Simulation summary

Compound & Symmetry & Functional & Remark & εs \\
\hline
monoclinic Zn3STe2 & Cc, #9 & DFT-PBEsol & doubtful & 11.1 \\